Calculated properties

rhombohedral MnPbSTe in R3m, #160
functional: PBE
remark: not the ground state; doubtful: it includes the strain energy of another functional's geometry
energy of formation: -0.28 eV per atom

tetragonal ZnSbAsO in P4/nmm, #129
functional: PBEsol
energy of formation: -0.53 eV per atom

rhombohedral ordered In0.5Ga0.5P0.5Sb0.5 in R3m, #160
functional: PBE
energy of formation: -0.21 eV per atom

CsPbIBr2 in P4/mmm
functional: AM05
energy of formation: -1.40 eV per atom

YBi2 in Cmce
functional: revPBE
remark: doubtful: it includes the strain energy of another functional's geometry
energy of formation: -0.53 eV per atom

trigonal HgMg2S2Se in P3m1, #156
functional: PBE+D3(BJ)
remark: doubtful: it includes the strain energy of another functional's geometry
energy of formation: -0.97 eV per atom

orthorhombic Cu3PSb in Pmm2, #25
functional: PBE+D3(BJ)
energy of formation: 0.11 eV per atom

SiSBr2 in C2/m
functional: PET-OMAD-S (machine-learned potential)
remark: doubtful: it includes the strain energy of another functional's geometry
energy of formation: -0.16 eV per atom

rhombohedral HfGe5N8 in R-3m, #166
functional: rev-vdW-DF2
energy of formation: -0.30 eV per atom

HfGeTi2O8 in Pmm2
functional: r2SCAN
remark: doubtful: it includes the strain energy of another functional's geometry
energy of formation: -2.93 eV per atom

Ba2SrZr3O9 in Pmm2
functional: MACE-MPA-0 (machine-learned potential)
energy of formation: -3.37 eV per atom

pyrochlore lutetium dititanate
functional: rSCAN
remark: doubtful: it includes the strain energy of another functional's geometry
energy of formation: -3.65 eV per atom